Computed values

amorphous InGaZnO₄ generated with a cooling rate of 3 K/ps, O atom (bonded to 1 In, 1 Ga and 1 Zn; 2.77 Å from the defect) at an O vacancy holding one H (charge +1; as H on metal; the missing O was bonded to 2 In and 1 Zn; nearest metals Zn at 1.8 Å, In at 2.1 Å, In at 2.1 Å, Ga at 3.3 Å and Zn at 3.5 Å) / r²SCAN (remark: such values missed their lab check; a learned potential made the glass) / quadrupole coupling C_Q of ¹⁷O 4.45 MHz / field-gradient asymmetry η 0.72